According to r²SCAN, an O atom (bonded to 4 Zn at 1.89 to 2.10 Å) in amorphous InGaZnO4 (cooled at 3 K/ps) (defect-free, quenched sample 5) (remark: such values missed their lab check; a learned potential made the glass) has a C_Q(¹⁷O) of -1.68 MHz and a quadrupole asymmetry parameter η of 0.72.